formula & system & method & remark & result \\
\hline
fluorinated wurtzite ZnO(0001), with 5.6 bridging F per nm² & surface Zn atom (bonded to 3 O and 2 F; 1.1 Å below the surface's top heavy atom; one of 6 alike) & PBEsol ΔSCF on r2SCAN+rVV10 geometries & its lab check passed, but had no case like this; the slab has an unscreened polarization field; its calibration, in a metal, may not carry over & core-level Zn 2p3/2 binding energy (from the vacuum level, calibrated to one measured line) 1027.09 eV \\
clean amorphous InGaZnO₄ & surface Zn atom (bonded to 3 O, and to O of the adsorbate; 1.6 Å below the adsorbate-free surface's top heavy atom) beside intact adsorbed MeOH, coverage 0.86 × 10¹⁴ cm⁻² & r2SCAN ΔSCF on r2SCAN+rVV10 geometries & its lab check passed, but had no case like this; one small patch, and a learned potential made the glass; its calibration, in a metal, may not carry over & core-level Zn 2p3/2 binding energy (from the vacuum level of the adsorbate-free surface, calibrated to one measured line) 1027.49 eV \\